DFT results

Q: What does PBEsol+DMFT give for intermetallic CrPd2Ag6 [C2/m]?
A: The largest screened d-shell local moment in the paramagnetic phase is 4.495 μB and the max. instantaneous d moment is 4.555 μB.

Q: What does rev-vdW-DF2 give for intermetallic Zr2AgNi3In2 [P-4m2] (+3% strain applied along the [001] axis)?
A: The theoretical energy band gap is 0.00 eV.